Computed values

ZrCo2Ni4 intermetallic (I4/mmm) / r2SCAN meta-GGA (remark: metallic, and in good metals electrons carry most of the heat) / bulk over shear modulus: 2.51 / longitudinal sound speed: 5.86 km/s / transverse sound speed: 2.99 km/s / mean sound speed: 3.35 km/s / Debye temperature: 434 K / minimum lattice thermal conductivity: 1.2 W/(m K)
LaPS4 (I41/acd) / r2SCAN+rVV10 shifted to the HSE06 gap / refractive index at 589 nm (across c): 2.41 / refractive index at 589 nm (along c): 2.45
SrTa2O6 (Pnma) / r2SCAN meta-GGA / distance to the next valence band: 0.00 eV
MgPtAl intermetallic (Pnma) / r2SCAN meta-GGA / interband ε2 (0.5 eV): 75 / interband ε2 (0.75 eV): 53 / interband ε2 (1 eV): 41 / interband ε2 (1.25 eV): 31 / interband ε2 (1.5 eV): 22 / interband ε2 (2 eV): 13
Fr5NpO6 (francium neptunium oxide) (C2/m) / r2SCAN+rVV10 / hole mass (along [101]): 1.5 m_e / hole mass (along b): 1.8 m_e / hole mass (at 3° from [10−1]): 3.2 m_e
CaEuV2O6 (calcium europium vanadium oxide) (Pmn21) / r2SCAN+U / formation energy: -2.99 eV/atom
CrB2 (chromium boride) (P63/mmc) / r2SCAN meta-GGA / formation energy: -0.34 eV/atom [measured: CrB2 (C32, hexagonal, P6/mmm): formation enthalpy -31 kcal/mol]
MgIn7 intermetallic (Fm-3m) / r2SCAN meta-GGA / nearest neighbours (In–In): 3.30 Å / nearest neighbours (Mg–In): 3.30 Å
TbRhSi3 (terbium rhodium silicide) (I4mm) / r2SCAN meta-GGA / nearest neighbours (Rh–Si): 2.32 Å / nearest neighbours (Tb–Si): 3.05 Å
Li2TeO4 (P4122) / r2SCAN meta-GGA / electron effective mass: 0.65 m_e
MnFeCo2 intermetallic (P4/mmm) / r2SCAN meta-GGA / interband ε2 (0.5 eV): 45 / interband ε2 (0.75 eV): 32 / interband ε2 (1 eV): 25 / interband ε2 (1.25 eV): 25 / interband ε2 (1.5 eV): 26 / interband ε2 (2 eV): 23
Mg16VAl12 (R3m) / r2SCAN meta-GGA / states at the Fermi level per eV per atom of its element (V 3d): 1.00 / states at the Fermi level per eV per atom of its element (Al 3p): 0.28
Ba2Co3F10 (C2/m) / HSE06 hybrid DFT / sizes of the largest moments within atomic spheres (Co): 2.64 μB
Zn2Ga2Bi intermetallic (I4/mmm) / r2SCAN meta-GGA / interband ε2 (0.5 eV): 90 / interband ε2 (0.75 eV): 84 / interband ε2 (1 eV): 76 / interband ε2 (1.25 eV): 68 / interband ε2 (1.5 eV): 63 / interband ε2 (2 eV): 33
CaOs4Si2 (calcium osmium silicide) (Cmmm), 189Os Mössbauer spectroscopy / r2SCAN meta-GGA / mean isomer shift against a source of ¹⁸⁹Ir: -0.39 mm/s
BaCuCrSe3 (barium copper chromium selenide) (P21/m) / r2SCAN shifted to the HSE06 gap / refractive index at long wavelengths: 2.89 / electronic permittivity: 8.37 / refractive index at 589 nm: 3.37 / birefringence at long wavelengths: 0.254 / birefringence at 589 nm: 0.426 / onset of direct absorption at 1 per μm: 1.19 eV
Cs3Ca2US6 (C2/m) / r2SCAN+rVV10 / site moments (U): 1.21 μB
anti-ThCr2Si2-type Gd2BiO2 / r2SCAN meta-GGA / mean Bader basin volume (Gd): 16.7 Å³ / mean Bader basin volume (Bi): 44.7 Å³ / mean Bader basin volume (O): 13.1 Å³
Cs2Ho2PuSe6 (cesium holmium plutonium selenide) (C2/m) / r2SCAN+rVV10 / mean Bader basin volume (Cs): 38.3 Å³ / mean Bader basin volume (Ho): 16.1 Å³ / mean Bader basin volume (Pu): 19.9 Å³ / mean Bader basin volume (Se): 37.8 Å³
BaAgGaSn2 intermetallic (I-4m2) / r2SCAN meta-GGA / interband ε2 (3 eV): 15 / interband ε2 (5 eV): 5.2
RbSr2RuO5 (rubidium strontium ruthenium oxide) (Immm) / r2SCAN meta-GGA / hole mass (along a): 4.2 m_e / hole mass (along b): 9.8 m_e / hole mass (along c): 31 m_e
Ba3Bi2O (barium bismuth oxide) (Cmcm) / r2SCAN+rVV10 / colour CIELAB (L*): 58 / colour CIELAB (a*): 5 / colour CIELAB (b*): -3 / colour CIELAB (C*): 6
CdGe2O5 (P-1) / r2SCAN + spin-orbit coupling / valence spin splitting: 0.00 meV / valence spin splitting coefficient α: 0.00 eV Å / conduction spin splitting: 0.00 meV / conduction spin splitting coefficient α: 0.00 eV Å
MoIrPt (Imm2) / r2SCAN meta-GGA / electrons per atom (filled shells, Mo 4d): 5.1 / band centre from the Fermi level (filled shells, Mo 4d): -3.08 eV / electrons per atom (filled shells, Ir 5d): 7.9 / band centre from the Fermi level (filled shells, Ir 5d): -3.27 eV / electrons per atom (filled shells, Pt 5d): 8.8 / band centre from the Fermi level (filled shells, Pt 5d): -4.07 eV